| Compound | Case | Functional | Remark | Interatomic distance d_Si–O from the defect Si, averaged over 6 adjacent O atoms [Å] |
|---|---|---|---|---|
| bixbyite indium(III) oxide | silicon dopant on an indium site, charge +1, S6 symmetry | PBEsol at r2SCAN's lattice | further local modes may be missing | 1.867 |